Q: What does r2SCAN meta-GGA give for a substitutional Sn impurity at the Al site (Sn<sub>Al</sub>) in AlIr<sub>7</sub> (Fm-3m) (1 out of 4)?
A: The substitution energy is 2.0 eV.

Task: estimate the PBEsol+DMFT result for the (110) surface of Ti4NiZn (P4/mmm) (6.3 Å film).
Answer: largest lasting moment of a d shell in the paramagnet 0.840 μB, largest instantaneous moment of a d shell 1.875 μB and mass enhancement of the quasiparticles 1.579

Task: estimate the HSE06 hybrid DFT result for a substitutional Tl impurity at the Rb site (Tl<sub>Rb</sub>) (site 2 of 2) in Rb<sub>4</sub>CsI<sub>5</sub> (R-3m) (1 out of 12).
Answer: computed widest gap near the Fermi level 4.580 eV and computed gap between filled and empty levels 4.580 eV

Task: estimate the AM05 result for Pd<sub>6</sub>Y<sub>2</sub>Si (R-3m) (remark: doubtful: it includes the strain energy of another functional's geometry).
Answer: energy of formation -0.9 eV per atom

Task: estimate the DFT (PBEsol) result for Co<sub>4</sub>Fe<sub>2</sub>CGe<sub>2</sub> (I4/mmm) (remark: without LO-TO splitting).
Answer: top optical phonon 759 cm⁻¹

Q: What does BEEF-vdW give for In substituting for Al in Ni2Cu3Al3 (P-62m) (1 in 9)?
A: The substitution energy is 1.3 eV.

Task: estimate the r2SCAN meta-GGA result for the (10-11) facet of Ga<sub>3</sub>Pt<sub>3</sub>Mg (R-3) (11.0 Å thick film).
Answer: mean distance to the nearest neighbour 2.509 Å, distance between the film's outermost nuclei 9.891 Å and shortest distance between two atoms 2.437 Å

Q: What does r2SCAN meta-GGA give for the (001) facet of CdMgO<sub>2</sub> (Pmmn) (12.8 Å thick film)?
A: The computed smallest direct gap is 1.158 eV.

Q: What does HSE06 hybrid DFT give for Te substituting for As in K4Cu2AsSb (Amm2) (1 in 4)?
A: The computed widest gap near the Fermi level is 1.388 eV and the computed gap between filled and empty levels is 0.000 eV.

Task: estimate the DFT (PBEsol) result for a neutral Pb antisite on the Se site (Pb<sub>Se</sub>) in Pb<sub>7</sub>S<sub>5</sub>Se<sub>2</sub> (I4/mmm) (28-atom supercell, referenced to the pure elements).
Answer: defect formation energy 2.1 eV

Q: What does r2SCAN meta-GGA give for Cu<sub>2</sub>Li<sub>3</sub>O<sub>4</sub> (C2/m)?
A: The energy of formation is -1.5 eV per atom.

Task: estimate the WC result for Zr3SnN (Cmcm).
Answer: density of states within about 0.4 eV of the Fermi level 0.510 states/eV per atom